Calculated properties

crystal  system  theory  remark  Bader charge of the reacting Ti atom at the transition state [e]  Bader charge of the reacting Mo atom at the transition state [e]  Bader charge of the reacting N atom at the transition state [e]
bare TiN(100)  reaction Mo(NtBu)2(NMe2)2 → Mo(NtBu)2(NMe2)* + NMe2* (Mo(NtBu)2(NMe2)2 = bis(tert-butylimido)bis(dimethylamido)molybdenum) at a full inhibitor layer of trimethoxy(propyl)silane (bound by Si(nPr)(OMe)3 → SiC5H13O2* + CH3O*; 1.7 per nm²), 1.78 nm² cell  r2SCAN+rVV10  its electronic state is in doubt  1.95  2.00  -1.14